First-principles data

| crystal | symmetry | measured | method | result |
|---|---|---|---|---|
| Al1 Ca1 N3 Si1 | P21 | Al1 Ca1 N3 Si1 (orthorhombic, Cmc21): band gap = 4.91 eV | HSE | computed least direct gap 4.77 eV |
| cubic CsFeO2 | - | - | r2SCAN linear response, Monte Carlo | Néel temperature by linear response 1151 K |
| sulvanite-type Cu3TaTe4 | - | - | r2SCAN+D3 | energy of formation -0.28 eV/atom |
| P1 Pb1 Rb1 S4 | P212121 | - | r²SCAN | energy of formation -0.83 eV/atom |
| Mg1 O4 Pt2 | I41 | - | HSE | computed least direct gap 0.43 eV |
| La1 Se2 Tl1 | R-3m | - | G0W0 with the Wannier-Mott model (from r2SCAN) | energy of the lowest direct exciton by G0W0 and the Bethe-Salpeter equation 2.90 eV |
| Ac1 Mn1 O3 | Pm-3m | - | r²SCAN | net moment 0.80 μB/atom |
| As1 Bi2 S2 | C2/m | - | HSE | computed band gap 0.58 eV |
| KLiBe2F6 | C2/c | - | r²SCAN | density 2.67 g/cm³; energy above competing phases 10 meV/atom; cohesive energy 4.90 eV/atom |
| infinite-layer BaFeO2 | - | - | r2SCAN+U | computed least direct gap 1.33 eV |
| B1 Cd1 Cs1 Se3 | Aem2 | - | r²SCAN | density 4.28 g/cm³; energy above competing phases 59 meV/atom |
| Ca8 Ni1 | Fm-3m | - | GGA-PBE | net moment 0.00 μB/atom |
| Tl2YCuTe3 | P63/mmc | - | r2SCAN+rVV10 | energy of formation -0.78 eV/atom |
| Cs1 Ge2 Ir2 | I4/mmm | - | r²SCAN | bulk modulus 42 GPa |
| Au1 Ca1 Pd2 Sb1 | P4/nmm | - | r²SCAN | bulk modulus 91 GPa |
| CsAu | C2/c | - | r²SCAN | energy of formation -0.34 eV/atom |